Computed values

With LDA, we obtain for gallium-site tungsten in D019 GaMn$_3$ (P6$_3$/mmc) (1-in-6 replacement) (remark: not the ground state) a density of states within about 0.4 eV of the Fermi energy of 1.265 states/eV per atom, a spin polarization near the Fermi level of -11.03 %, a net spin magnetisation per cell of 51.76 Bohr magnetons and a largest on-site spin moment of 3.003 Bohr magnetons.
With PBEsol, we obtain for Ir substituting for Co (site 1 of 3) in RuCo5Al6 (C2/m) (1 in 15) a density of states within about 0.4 eV of the Fermi energy of 0.349 states/eV per atom.
With r2SCAN, we obtain for Ga$_5$RuY (P4/mmm) a density of states within about 0.4 eV of the Fermi energy of 0.319 states/eV per atom.
Calculations on boron-site oxygen in CrB-type BNi (x_O = 12.5%) with vdW-DF-cx+U yield a density of states within about 0.4 eV of the Fermi energy of 0.312 states/eV per atom.
With HSE06, we obtain for a neutral La vacancy (next to 2 Pd and 1 Pt) in La8PtPd5 (I-4) (28-atom cell) a density of states within about 0.4 eV of the Fermi energy of 0.731 states/eV per atom.
Calculations on a neutral N interstitial in MgPd2Zn (I4/mmm) (32-atom cell) with MS0 yield a density of states within about 0.4 eV of the Fermi energy of 0.233 states/eV per atom.
Calculations on antimony-site arsenic in Mg$_2$Pt$_5$Sb (Pbam) (1-in-4 replacement) with PBEsol yield a density of states within about 0.4 eV of the Fermi energy of 0.360 states/eV per atom.
With r2SCAN, we obtain for gold-site copper (next to 4 Au and 8 Pd) in Au$_3$Pd$_4$Ti (C2/m) (1-in-12 replacement) a density of states within about 0.4 eV of the Fermi energy of 0.489 states/eV per atom.
With PBEsol, we obtain for Pb substituting for Pt in A15 Mo3Pt (Pm-3n) (1 in 8) a density of states within about 0.4 eV of the Fermi energy of 0.934 states/eV per atom.
Calculations on FeSi$_3$Zr$_3$ (C2/m) with BEEF-vdW yield a density of states within about 0.4 eV of the Fermi energy of 0.542 states/eV per atom.
With PBEsol, we obtain for rhodium-site palladium in RhTi$_2$ (I4/mmm) (1-in-9 replacement) a density of states within about 0.4 eV of the Fermi energy of 0.650 states/eV per atom.
Calculations on titanium-site niobium in HfInNTi (P-3m1) (1-in-8 replacement) with r2SCAN yield a density of states within about 0.4 eV of the Fermi energy of 0.424 states/eV per atom.
With BEEF-vdW, we obtain for Co$_2$NiTa (P4/mmm) a density of states within about 0.4 eV of the Fermi energy of 0.634 states/eV per atom, a spin polarization near the Fermi level of -43.78 % and a largest on-site spin moment of 0.439 Bohr magnetons.
Calculations on Al$_5$Mo (P6$_3$22) with TM yield a density of states within about 0.4 eV of the Fermi energy of 0.199 states/eV per atom.
Calculations on vanadium-site tungsten in 1T-S$_2$V (P-3m1) (1-in-9 replacement) with rVV10 yield a density of states within about 0.4 eV of the Fermi energy of 0.598 states/eV per atom, a net spin magnetisation per cell of 0.000 Bohr magnetons and a largest on-site spin moment of 0.000 Bohr magnetons.
Calculations on bismuth-site germanium (next to 4 Bi and 4 La) in Bi$_2$GaLa (P6/mmm) (1-in-24 replacement) with PBEsol yield a density of states within about 0.4 eV of the Fermi energy of 0.372 states/eV per atom.
Calculations on a neutral tin antisite on the rhodium site in CaRh$_3$Sn$_2$ (P6mm) (36-atom supercell) with HSE06 yield a density of states within about 0.4 eV of the Fermi energy of 0.298 states/eV per atom.
Calculations on 1T-NbSe$_2$ with r2SCAN yield a density of states within about 0.4 eV of the Fermi energy of 0.539 states/eV per atom.
Calculations on a neutral Fe vacancy (next to 6 Fe and 2 Pt) in Fe7Pt (Im-3m) (32-atom cell) with r2SCAN+rVV10 yield a density of states within about 0.4 eV of the Fermi energy of 0.542 states/eV per atom, a spin polarization near the Fermi level of -53.33 %, a net spin magnetisation per cell of 77.64 Bohr magnetons and a largest on-site spin moment of 3.034 Bohr magnetons.
Calculations on aluminum-site cobalt in Cu2Sb-type AlGeMn (P4/nmm) (x_Co = 25%) with r2SCAN yield a density of states within about 0.4 eV of the Fermi energy of 0.427 states/eV per atom, a spin polarization near the Fermi level of 3.35 %, a net spin magnetisation per cell of 10.96 Bohr magnetons and a largest on-site spin moment of 2.557 Bohr magnetons.
With PBEsol, we obtain for a neutral cobalt antisite on the molybdenum site in CoMo$_2$Ni (P4/mmm) (32-atom supercell) a density of states within about 0.4 eV of the Fermi energy of 0.951 states/eV per atom, a spin polarization near the Fermi level of 2.82 %, a net spin magnetisation per cell of 5.207 Bohr magnetons and a largest on-site spin moment of 1.126 Bohr magnetons.
With LDA, we obtain for BaMnP (P4/nmm) a density of states within about 0.4 eV of the Fermi energy of 0.900 states/eV per atom, a spin polarization near the Fermi level of -23.52 % and a largest on-site spin moment of 1.392 Bohr magnetons.
Calculations on gallium-site cadmium in As$_2$GaIn$_3$N$_2$ (Amm2) (1-in-4 replacement) with HSE06 yield a density of states within about 0.4 eV of the Fermi energy of 0.152 states/eV per atom.
Calculations on Ga$_2$RuSc$_4$Zn (R-3m) with MS1 yield a density of states within about 0.4 eV of the Fermi energy of 0.449 states/eV per atom.